Calculations on gaseous Fe(CO)2(NO) (name: dicarbonyl(nitrosyl)iron) with B2GP-PLYP-D3(BJ)//ωB97X-D3(BJ) (remark: not checked against measurements; a ground state's spin is unsure; not a one-electron transition, so may not be a spectrum's first strong band) yield a VDE of the anion of 2.23 eV. With PBE0-D3(BJ)//ωB97X-D3(BJ), we obtain for gaseous C2F2 (name: difluoroacetylene) (remark: not checked against measurements) a VDE of the anion of 2.20 eV. Calculations on gaseous C2HCl3 (name: trichloroethylene) with ωB97M-V//ωB97X-D3(BJ) (remark: not checked against measurements) yield a VDE of the anion of 2.89 eV. Calculations on gaseous InMe3(SMe2) (name: (dimethyl sulfide)trimethylindium) with PBE0-D3(BJ)//ωB97X-D3(BJ) (remark: not checked against measurements; the ion is at best metastable) yield a VDE (fragmented anion, loosely held together) of 1.14 eV.